* a-InGaZnO4, hydroxyl's O at interstitial H (charge +1): r²SCAN with a full core hole (remark: such values missed their lab check; a learned potential made the glass; some sites aren't minima in HSE06; some sites include a lasting rearrangement of the glass) centroid of the O K-edge absorption (over 528 to 548 eV, with 1 eV broadening, calibrated to ZnO's measured peak, mean over the 7 sites where it's bonded to 1 Ga and 2 Zn) 539.58 eV, centroid of the O K-edge absorption (over 528 to 548 eV, with 1 eV broadening, calibrated to ZnO's measured peak, mean over the 6 sites where it's bonded to 2 In and 1 Ga) 539.34 eV, centroid of the O K-edge absorption (over 528 to 548 eV, with 1 eV broadening, calibrated to ZnO's measured peak, mean over the 4 sites where it's bonded to 2 In and 1 Zn) 539.52 eV, centroid of the O K-edge absorption (over 528 to 548 eV, with 1 eV broadening, calibrated to ZnO's measured peak, mean over the 3 sites where it's bonded to 3 In) 539.04 eV, centroid of the O K-edge absorption (over 528 to 548 eV, with 1 eV broadening, calibrated to ZnO's measured peak, mean over the 8 sites where it's bonded to 1 In and 1 Ga) 539.49 eV, centroid of the O K-edge absorption (over 528 to 548 eV, with 1 eV broadening, calibrated to ZnO's measured peak, mean over the 8 sites where it's bonded to 1 In, 1 Ga and 1 Zn) 539.36 eV
* amorphous Si3N4 bearing 4.3 NH2 groups and 4.3 NH groups per square nanometer, C atom (in a molecule with no bond to the surface; bonded to H and 2 O) of intact adsorbed HCOOH, surface coverage 0.86 nm⁻²: r²SCAN on r²SCAN+rVV10 geometries (remark: one small patch, and a learned potential made the glass; the surface is metastable, as it has a lower form; less sure, as electrons probably drifted into a level that the hole pulls down) Bader charge of C (with the core hole, counting its charge) 0.52 e, adsorbate's gain of Bader electrons with the core hole (which overstates the charge transfer) 0.25